DFT results

Zr2AuIn (space group P4/mmm) was studied in r2SCAN meta-GGA, where its L* (CIELAB colour) equals 73, its redness (a*) equals 1, its CIELAB b* (+ yellow, − blue) equals 1 and its C* equals 1.

Within r2SCAN meta-GGA, Au<sub>4</sub>BiIn (space group F-43m, no. 216) is found to have a L* (CIELAB colour) of 76, a redness (a*) of 0.00, a CIELAB b* (+ yellow, − blue) of -15 and a C* of 15.

Within r2SCAN meta-GGA, La2PdZn3Ga4 (space group P-4m2) is found to have a L* (CIELAB colour) of 81, a redness (a*) of 0.00, a CIELAB b* (+ yellow, − blue) of 4 and a C* of 4.

Mg3Sn4 (space group R-3m) was studied in r2SCAN meta-GGA, where its L* (CIELAB colour) equals 93, its redness (a*) equals -3, its CIELAB b* (+ yellow, − blue) equals 22 and its C* equals 23.

CTe<sub>5</sub>Y<sub>5</sub> (space group C2/m, no. 12) was studied in r2SCAN+rVV10, where its L* (CIELAB colour) equals 63, its redness (a*) equals 1, its CIELAB b* (+ yellow, − blue) equals -1 and its C* equals 2.

Within r2SCAN meta-GGA, GaIrZn<sub>2</sub> (space group P6<sub>3</sub>/mmc, no. 194) is found to have a L* (CIELAB colour) of 72, a redness (a*) of -2, a CIELAB b* (+ yellow, − blue) of -1 and a C* of 2.

Ca2Pt4Si3Sb (space group P-4m2) was studied in r2SCAN meta-GGA, where its L* (CIELAB colour) equals 80, its redness (a*) equals 4, its CIELAB b* (+ yellow, − blue) equals 5 and its C* equals 7.

Al<sub>11</sub>Ti<sub>4</sub>Zn (space group P4mm, no. 99) was studied in r2SCAN meta-GGA, where its L* (CIELAB colour) equals 80, its redness (a*) equals -3, its CIELAB b* (+ yellow, − blue) equals 5 and its C* equals 6.

AuTeSe4 (space group C2/m) was studied in r2SCAN+rVV10, where its L* (CIELAB colour) equals 77, its redness (a*) equals -2, its CIELAB b* (+ yellow, − blue) equals -5 and its C* equals 5.

Within r2SCAN meta-GGA, Ta2NbMo (space group F-43m) is found to have a L* (CIELAB colour) of 79, a redness (a*) of -2, a CIELAB b* (+ yellow, − blue) of 1 and a C* of 2.

Within r2SCAN meta-GGA, MoPt2-type Pt<sub>2</sub>W is found to have a L* (CIELAB colour) of 79, a redness (a*) of 0.00, a CIELAB b* (+ yellow, − blue) of -3 and a C* of 3.

Within r2SCAN meta-GGA, Pd<sub>4</sub>Sr<sub>3</sub>Zn<sub>4</sub> (space group Immm, no. 71) is found to have a L* (CIELAB colour) of 83, a redness (a*) of -4, a CIELAB b* (+ yellow, − blue) of 10 and a C* of 10.

Within r2SCAN+rVV10, AsAuTe (space group P-1, no. 2) is found to have a L* (CIELAB colour) of 74, a redness (a*) of 2, a CIELAB b* (+ yellow, − blue) of -1 and a C* of 2.

CoPtTiZn (space group F-43m, no. 216) was studied in r2SCAN meta-GGA, where its L* (CIELAB colour) equals 79, its redness (a*) equals -1, its CIELAB b* (+ yellow, − blue) equals -1 and its C* equals 1.

Within r2SCAN+rVV10, Y3Te2Se (space group I4/mmm) is found to have a L* (CIELAB colour) of 66, a redness (a*) of 18, a CIELAB b* (+ yellow, − blue) of 35 and a C* of 40.

Within r2SCAN+U, BaNdMn2O6 (space group P4/mmm) is found to have a L* (CIELAB colour) of 45, a redness (a*) of 12, a CIELAB b* (+ yellow, − blue) of 20 and a C* of 23.

NiRhSn<sub>2</sub>Sr (space group P4/nmm, no. 129) was studied in r2SCAN meta-GGA, where its L* (CIELAB colour) equals 77, its redness (a*) equals 4, its CIELAB b* (+ yellow, − blue) equals 6 and its C* equals 7.

Al<sub>13</sub>Au<sub>9</sub>Ca<sub>4</sub> (space group P-6m2, no. 187) was studied in r2SCAN meta-GGA, where its L* (CIELAB colour) equals 80, its redness (a*) equals 8, its CIELAB b* (+ yellow, − blue) equals 8 and its C* equals 11.

Within r2SCAN meta-GGA, filled skutterudite P<sub>12</sub>Ru<sub>4</sub>Sr is found to have a L* (CIELAB colour) of 68, a redness (a*) of -1, a CIELAB b* (+ yellow, − blue) of -7 and a C* of 7.

Within r2SCAN meta-GGA, AuBi<sub>3</sub>Ni (space group C2/m, no. 12) is found to have a L* (CIELAB colour) of 83, a redness (a*) of 0.00, a CIELAB b* (+ yellow, − blue) of 1 and a C* of 1.

Within r2SCAN meta-GGA, CuSi<sub>2</sub>Ta (space group P4/nmm, no. 129) is found to have a L* (CIELAB colour) of 79, a redness (a*) of 0.00, a CIELAB b* (+ yellow, − blue) of 2 and a C* of 2.

LaCo2Sb2 (space group P4/nmm) was studied in r2SCAN meta-GGA, where its L* (CIELAB colour) equals 70, its redness (a*) equals 3, its CIELAB b* (+ yellow, − blue) equals -1 and its C* equals 3.

Within r2SCAN meta-GGA, Sc2PtCu (space group P4/mmm) is found to have a L* (CIELAB colour) of 73, a redness (a*) of 5, a CIELAB b* (+ yellow, − blue) of 24 and a C* of 25.

Within r2SCAN meta-GGA, Zr3N2 (space group R-3c) is found to have a L* (CIELAB colour) of 70, a redness (a*) of 5, a CIELAB b* (+ yellow, − blue) of 0.00 and a C* of 5.